DFT results

Calculations on the Li_Al–V_N pair in AlN (charge -2, spin 1/2, about Cs symmetry, nucleus: Al with 4 N at 1.86 to 1.91 Å, 5.86 Å from the atom with the most spin, mean of 2 alike) with HSE06 hybrid DFT (remark: the isotropic part lacks core polarization) yield an isotropic ²⁷Al HFCC of 14.8 MHz and a ²⁷Al dipolar hyperfine coupling b (A_∥ = a_iso + 2b) of 1.32 MHz.

With r2SCAN on HSE06 geometries, we obtain for the Ca_Al–Hf_Al pair in α-Al2O3 (charge +1, spin 1/2, about C1 symmetry, nucleus: Al with 6 O at 1.79 to 2.18 Å, 2.18 Å from the atom with the most spin) (remark: the isotropic part lacks core polarization) an isotropic ²⁷Al HFCC of -17.9 MHz and a ²⁷Al dipolar hyperfine coupling b (A_∥ = a_iso + 2b) of 0.34 MHz.